Computed values

* HfTi5N6 in C2/m, neutral H interstitial, 24-atom cell: DFT-PBEsol largest shift of a host atom 0.115 Å
* ZrPtSi in F-43m, #216: SCAN (remark: doubtful: it includes the strain energy of another functional's geometry) formation energy -1.3 eV/atom
* HfTiCo2Sb2 in R3m: DFT-PBE (remark: doubtful: it includes the strain energy of another functional's geometry) formation energy -0.6 eV/atom
* TiAu$_2$ in I4/mmm, #139, (100) surface, film thickness 8.5 Å: DFT-PBEsol mean distance to the nearest neighbour 2.703 Å, distance between the film's outermost nuclei 6.729 Å, shortest distance between two atoms 2.690 Å